Computed values

Q: What does PBE+U give for LaYNi₂O₆ (space group Pmc2₁)?
A: The a-axis lattice constant is 7.688 Å, the b is 5.362 Å and the unit cell dimension c is 5.553 Å.

Task: estimate the GGA-PBEsol result for wurtzite ZnO (space group P63mc).
Answer: a-axis lattice constant 3.237 Å, unit cell dimension c 5.225 Å, mass density 5.698 g/cc, mean distance to the closest neighbouring atom 1.973 Å, shortest Zn–X distance (X in the first shell) 1.973 Å and longest Zn–neighbour distance in the first coordination sphere 1.980 Å
Measurements on it find a = 3.249, c = 5.204 Å (wurtzite) and a density of 5.61 g/cm³ (theoretical density).

Task: estimate the r²SCAN result for ordered Hf₀.₂Zr₀.₈O₂ (space group R3̄m).
Answer: a-axis lattice constant 3.594 Å, unit cell dimension c 44.02 Å, mass density 7.114 g/cc and mean distance to the closest neighbouring atom 2.197 Å

Task: estimate the GGA-PBEsol result for CoNi (space group P4/mmm) (biaxially strained by -0.75% in the (001) plane).
Answer: a-axis lattice constant 2.425 Å, unit cell dimension c 10.50 Å, mass density 9.487 g/cc, mean distance to the closest neighbouring atom 2.425 Å, shortest Ni–X distance (X in the first shell) 2.425 Å and longest Ni–neighbour distance in the first coordination sphere 2.459 Å

Task: estimate the GGA-PBEsol result for InCu₃O₂ (space group R3̄m).
Answer: a-axis lattice constant 5.702 Å, unit cell dimension c 9.746 Å, mass density 6.126 g/cc and mean distance to the closest neighbouring atom 1.936 Å

Task: estimate the GGA-PBEsol result for TiTaN₂ (space group P6̄m2) (pressure: 2 GPa).
Answer: a-axis lattice constant 2.929 Å, unit cell dimension c 5.296 Å, mass density 10.84 g/cc and mean distance to the closest neighbouring atom 2.141 Å

Task: estimate the PBE+D3(BJ) result for WMo2ReS8 (space group Pmm2) (-1.5% uniaxial strain along [001]).
Answer: a-axis lattice constant 3.147 Å, b 12.09 Å, unit cell dimension c 5.374 Å, mass density 6.644 g/cc, mean distance to the closest neighbouring atom 2.389 Å and shortest S–X distance (X in the first shell) 2.366 Å

Task: estimate the r²SCAN result for W₄Mo₃N₇ (space group P6̄m2) (biaxially strained by +1.2% in the (112̄0) plane).
Answer: a-axis lattice constant 2.882 Å, unit cell dimension c 20.42 Å, mass density 12.80 g/cc, mean distance to the closest neighbouring atom 2.177 Å, shortest Mo–X distance (X in the first shell) 2.238 Å and longest Mo–neighbour distance in the first coordination sphere 2.279 Å